First-principles data

Calculations on Sc₂Co₈Ni₁₃B₆ (Fm3̄m) with GGA-PBEsol yield a site magnetic moment (max.) of 0.66 μB, a net magnetization of 0.32 T, an absolute value of the spin polarization at EF of 50 % and an energy gain of the FM state over the most stable alternative spin configuration of 9 meV per magnetic atom. With GGA-PBE, we obtain for Ba(IO₃)₂ (C2/c) a density of 4.55 g/cm3 and a cohesive energy Ec of 3.63 eV atom⁻¹. Experimentally, it has a density of 5.23 g/cm³ (293 K). Calculations on MnCl₃ (C2/m) with r²SCAN+rVV10 yield a total magnetic moment per atom of 0.0 μB per atom. With PBE0, we obtain for KIF6 (Fm-3m) a calculated band-gap energy of 6.3 eV.